| Compound | Space group | Method | Heat capacity per unit mass at constant volume and 298 K [kJ/(kg K)] |
|---|---|---|---|
| GeB4O7 | Pmn21 | r2SCAN | 0.670 |